Calculated properties

revPBE run on Sr2BiTaO6 (space group P4/mmm) (remark: doubtful: it includes the strain energy of another functional's geometry) finished: formation energy = -2.2 eV per atom
DFT-LDA run on CaF2 (space group Fm-3m) finished: static dielectric constant = 7 [experiment: static permittivity 6.8 (fluorite, 298 K, colourless)]